Simulation summary

| Formula | Symmetry | Case | Theory | Remark | Result |
|---|---|---|---|---|---|
| ZrTiVSi6 | Cm | - | hybrid DFT (HSE06) | - | density of electronic states g(E) within roughly 0.2 eV on either side of the Fermi level 0.340 states/eV per atom |
| Ti3S2Se4 | No. 164 | on the lattice of Ge3S2Se4 | DFT (r2SCAN) | - | density of electronic states g(E) within roughly 0.2 eV on either side of the Fermi level 0.226 states/eV per atom |
| SnCdTe2 | No. 166 | - | DFT (r2SCAN) | - | density of electronic states g(E) within roughly 0.2 eV on either side of the Fermi level 0.138 states/eV per atom |
| SnVTi2 | No. 123 | on the lattice of Ti2TaSn | DFT-PBEsol | - | density of electronic states g(E) within roughly 0.2 eV on either side of the Fermi level 0.903 states/eV per atom; average vF 2.725 10⁵ m/s; orientationally averaged unscreened plasma frequency 3.450 eV; free-carrier plasma energy in the ab plane 3.334 eV; c-axis unscreened plasma energy 3.670 eV; (ρλ)_avg over directions 13.11 10⁻¹⁶ Ω m² |
| Hf3Se2 | No. 139 | - | DFT (LDA) | - | density of electronic states g(E) within roughly 0.2 eV on either side of the Fermi level 0.357 states/eV per atom |
| Hf2PdAl3 | R-3m | - | HSE12s | - | density of electronic states g(E) within roughly 0.2 eV on either side of the Fermi level 0.550 states/eV per atom |
| Bi2SnZn | No. 122 | -1.5% uniaxial strain along [001] | DFT (r2SCAN) | - | density of electronic states g(E) within roughly 0.2 eV on either side of the Fermi level 0.056 states/eV per atom; strain energy per atom 0.836 meV atom⁻¹; uniaxial stress (tension positive) -0.506 GPa |
| Al2Rh3Mo | No. 123 | - | hybrid DFT (HSE06) | - | density of electronic states g(E) within roughly 0.2 eV on either side of the Fermi level 0.188 states/eV per atom; GH 146.1 GPa; Young's modulus (Voigt–Reuss–Hill average) 366.3 GPa; C11 465.5 GPa; C12 118.1 GPa; C13 166.8 GPa |
| Y2SiAlC | No. 123 | - | DFT (r2SCAN) | - | density of electronic states g(E) within roughly 0.2 eV on either side of the Fermi level 0.434 states/eV per atom |
| Sn2SiC | No. 156 | +1% uniaxial strain along [0001] | DFT (LDA) | - | density of electronic states g(E) within roughly 0.2 eV on either side of the Fermi level 0.199 states/eV per atom; average vF 3.695 10⁵ m/s |
| WN | No. 221 | - | DFT (r2SCAN) | - | density of electronic states g(E) within roughly 0.2 eV on either side of the Fermi level 0.257 states/eV per atom; orientationally averaged unscreened plasma frequency 5.477 eV; (ρλ)_avg over directions 12.01 10⁻¹⁶ Ω m² |
| Hf3TiCN3 | Immm | - | hybrid DFT (HSE06) | - | density of electronic states g(E) within roughly 0.2 eV on either side of the Fermi level 0.243 states/eV per atom |
| Rh4W | No. 87 | - | DFT (r2SCAN) | - | density of electronic states g(E) within roughly 0.2 eV on either side of the Fermi level 1.143 states/eV per atom |
| GaPd2Mg | No. 123 | - | HISS | doubtful: it relaxed to a cell whose proportions differ from the given one's by over 8% | density of electronic states g(E) within roughly 0.2 eV on either side of the Fermi level 0.266 states/eV per atom; average vF 9.977 10⁵ m/s; GH 39.36 GPa; Young's modulus (Voigt–Reuss–Hill average) 107.4 GPa; C11 210.3 GPa; C12 68.89 GPa |
| AlPdCaSi2 | No. 119 | +2.4% biaxial strain in the (100) plane | MS0 | - | density of electronic states g(E) within roughly 0.2 eV on either side of the Fermi level 0.212 states/eV per atom; strain energy per atom 12.96 meV atom⁻¹; average in-plane stress (tensile positive) 4.732 GPa |
| Hf4AsC2S | No. 187 | on the lattice of Hf4AuC2S | DFT (r2SCAN) | - | density of electronic states g(E) within roughly 0.2 eV on either side of the Fermi level 0.279 states/eV per atom |